First-principles data

hydrogen interstitial in melt-quenched amorphous InGaZnO4 (270 K/ps), 168-atom sample no. 7 / HISS + transition-state theory with r²SCAN prefactors (remark: a learned potential made the glass; the activation energy is too high, to judge by measurements) / common logarithm of the defect's diffusion coefficient in cm² s⁻¹, charge state +1, 100 °C -19.5 / common logarithm of the defect's diffusion coefficient in cm² s⁻¹, charge state +1, 200 °C -15.5 / common logarithm of the defect's diffusion coefficient in cm² s⁻¹, charge state +1, 300 °C -13.0 / common logarithm of the defect's diffusion coefficient in cm² s⁻¹, charge state +1, 400 °C -11.1
rock-salt GaN co-doped with 12.5 at.% Zn and 12.5 at.% Hf (cation basis), stress-free, one quasi-random Ga36Zn6Hf6N48 cell / LDA (remark: the same calculation in r2SCAN+rVV10 missed its lab check) / total energy difference with respect to the wurtzite phase 579.4 meV per formula unit
Cl at the Σ19 (116)[1-10] symmetric tilt grain boundary in bcc Mo, interstitial, 1.63 solute atoms per nm² / PBEsol + Landauer transport (remark: the same calculation in r2SCAN missed its lab check on pure metals' clean boundaries; may not be converged) / solute-induced increase in specific grain boundary resistance 0.067 fΩ m² / specific resistance 0.887 fΩ m² / average reflection probability R 53.0 % / areal Landauer conductance 0.5974 ×10¹⁵ S/m²
wet-etch step in which HF in water breaks the Si-C bond of the SiC or SiCO model cluster Si(OH)3-CH2SiH3, 3 further explicit waters, etchant at 1 mol/L, dissociative path / ωB97M-V/SMD//B3LYP-D4 (remark: this method missed its lab check) / effective activation Gibbs energy at 25 °C (maximum rise above the lowest preceding minimum, reactants included) 156.4 kJ/mol / per-bond log10 TST rate (rate in s⁻¹) for 1 M etchant at T = 25 °C -14.6 / log10 k_Eyring (second order, per bond, k in L mol⁻¹ s⁻¹, dilute limit, 25 °C) -14.6
vapor-phase ligand metathesis of SiCl4 with SiH(CH3)3 giving SiHCl3 and SiCl(CH3)3 / transition-state theory with Eckart tunneling on ωB97M-V//ωB97X-D3(BJ) (remark: not checked against measurements) / log10 P_rxn (per collision, T = 100 °C, high-pressure limit) -28.1 / log10 P_rxn (per collision, T = 200 °C, high-pressure limit) -23.2 / log10 P_rxn (per collision, T = 300 °C, high-pressure limit) -20.0 / log10 P_rxn (per collision, T = 400 °C, high-pressure limit) -17.8
alpha-aluminium oxide (R-3c), hafnium on the aluminum site (Hf_{Al}), charge 0, spin 1/2, about C3 symmetry, nucleus: Al with 6 O at 1.82 to 1.99 Å, 2.91 Å from the atom with the most spin, mean of 3 alike / PBEsol on HSE06 geometries (remark: the isotropic part lacks core polarization) / a_iso(²⁷Al) 27.0 MHz / b(²⁷Al) = (A∥ − A_iso)/2 0.40 MHz
Al(CH3)Cl2 on Al/Ni-terminated NiAl(110) / detailed balance with unit sticking on optB88-vdW//rev-vdW-DF2 (remark: the same calculation in rev-vdW-DF2 missed its lab check on binding energies) / log10 k_des(200 °C) in s⁻¹ 1.0 / log10 k_des(300 °C) in s⁻¹ 3.7 / log10 k_des(400 °C) in s⁻¹ 5.6
reaction Mo(N(CH3)2)* → Mo* + N(CH3)2* on Si-terminated hexagonal MoSi2(10-11) / rev-vdW-DF2 (remark: the saddle has no imaginary mode on a rigid slab) / transition-state Mo–N bond length for the bond being broken 3.19 Å / net charge on the adsorbate at the saddle point (Bader partitioning) -0.58 e / zero-point energy correction to the forward activation energy 0.01 eV
wet-etch step in which water, with the help of H3PO4(aq), cleaves the B-O bond of B(OH)2-OSi(OH)3 (model cluster for borosilicate glass), 3 further explicit waters, etchant at 1 mol/L, associative path / LC-ωPBE-D3(BJ)/SMD//B3LYP-D4 (remark: this method missed its lab check) / G(reactant complex) − G(separated reactants) at 25 °C 18.3 kJ/mol / ΔG‡(TS1) vs. separated reactants (B–O formation, 25 °C) 47.1 kJ/mol / G(first intermediate, adduct) − G(separated reactants) at 25 °C 38.3 kJ/mol / Gibbs free energy change from the separated reactants to the second intermediate, an adduct, at 25 °C 51.2 kJ/mol / ΔGPC relative to isolated reactants (T = 25 °C) 31.7 kJ/mol
perovskite BaTiO3 with 6 Sn for Ti in 8 formula units, one quasi-random cell, stress-free, space group P4mm, pseudocubic axes a ≤ b ≤ c / LDA (remark: the same calculation in r2SCAN+rVV10 missed its lab check) / soft-mode frequency ωs in the a direction 129 cm⁻¹ / frequency of the b-polarised soft phonon 129 cm⁻¹ / soft-mode frequency (E ∥ c) 130 cm⁻¹ / fraction of the a-axis ionic permittivity due to the soft mode 0.11 / soft-mode dielectric strength normalised to the sum over all polar phonons (E ∥ b) 0.11 / soft-mode dielectric strength normalised to the sum over all polar phonons (E ∥ c) 0.16
the gas-phase reaction AlH2(EtCp) → AlH + cyclo[C(CH2CH3)CHCH2CHCH] / RPBE//PBE0-D3(BJ) (remark: the same calculation in ωB97M-V missed its lab check) / ΔH_298K of reaction 168.0 kJ/mol
Pt5HgP (P4/mmm), r2SCAN structure / HSE06 + Boltzmann transport with a constant mean free path (remark: the same calculation in r2SCAN missed its lab check) / apparent carrier density 1/(e·abs(⟨RH⟩)) at 295 K 1.99 ×10²² cm⁻³ / Hall mobility per nm of mean free path at 295 K 1.88 cm² V⁻¹ s⁻¹
LaIrSi (P213), r2SCAN structure / LAK + Boltzmann transport with a constant mean free path (remark: the same calculation in r2SCAN missed its lab check) / apparent carrier density 1/(e·abs(⟨RH⟩)) at 295 K 0.712 ×10²² cm⁻³ / Hall mobility per nm of mean free path at 295 K 2.58 cm² V⁻¹ s⁻¹
SiO2/Si(001) (model 3), Si atom (bonded to 1 O at 1.64 Å and 3 Si at 2.32 to 2.35 Å; 3.0 Å from the defect's centre; 2.4 Å into the Si from the interface) at a regular Si-Si bond with added H (charge 0; spin moment 1 μB; 0.5 Å into the Si from the interface) in a stack / r²SCAN ΔSCF on HSE06 geometries (remark: atoms' shifts narrowly missed their lab check; one small model of the interface; the mean of any spin-split line; the passivant doesn't stay bonded at the defect; the named bond stays whole, and another breaks; the frozen core made Si's shifts 12% too large in test molecules) / Si 2p XPS chemical shift from the mean binding energy inside the defect-free silicon 0.57 eV
Sc–Co pair (neutral atoms, isolated), lowest electronic state found, relative to the separate atoms / scalar-relativistic PBE0 (remark: not checked against measurements) / V(r = 0.5 Å) 1045.5 eV / V(r = 0.6 Å) 534.8 eV / V(r = 0.7 Å) 283.6 eV / V(r = 0.8 Å) 158.2 eV / V(r = 0.9 Å) 91.58 eV / V(r = 1 Å) 53.25 eV
cuprite dicopper oxide, carbon on the oxygen site (C_{O}) / HSE (remark: spin-orbit coupling matters here, and is left out; a charge may not be stable) / trap level Et − Ev (+/0) 0.03 eV / trap depth Ec − Et (+/0) 2.01 eV